Computed values

DFT-r2SCAN predicts that the (100) facet of NiHf4P [No. 124] (top layer a half layer of P, then Hf) has an average surface stress (f_xx + f_yy)/2 (positive in tension) of -0.3 N/m.

DFT-r2SCAN gives the B–B complex (B_N–B_N) in h-boron nitride (remark: B_N(+1) may not be converged) an E_b for B_N^{×} + B_N^{•} -> (B_N-B_N)^{•} (positive if bound) of 3.51 eV.

r²SCAN+rVV10 predicts that the (11-1) facet of KOH·4H2O [No. 14] (top layer O, then KH3) has a vertical relaxation of surface oxygen (negative towards the centre of the slab) of -0.15 Å.

r²SCAN+rVV10 gives ZnCaAsI [No. 166] a monolayer EA of 4.52 eV, an out-of-plane distance between a layer's outermost nuclei of 10.67 Å, a lattice strain on going from bulk to free-standing monolayer of 0.0 %, a stacking period per layer in the parent crystal of 14.17 Å and a shortest distance between atoms in adjacent layers of 4.26 Å.

DFT-r2SCAN gives the (0001) facet of Ni4LaB [No. 191] (top layer 3 Ni, then LaB2) an E_vac − E_F of 4.88 eV.

DFT-HSE06 gives the (0001) surface of CaSnIrO6 [P-31c] (ending in half a plane of Ca over 3 O, from the bulk band edges) a valence band maximum below the vacuum level of 5.89 eV.

DFT-r2SCAN gives the (112) surface of TaGa3 [I4/mmm] (ending in TaGa3 over TaGa3) a vertical relaxation of surface tantalum (negative towards the centre of the slab) of -0.12 Å.

r²SCAN with HSE06 band edges predicts that Be at the B position (Be_B) in β-tin tetraborate (4b (0.25, 0.82, 0.91)) (remark: further charges may be stable) has a free-to-bound emission linewidth at room temperature (electron capture in charge state 0) of 0.76 eV.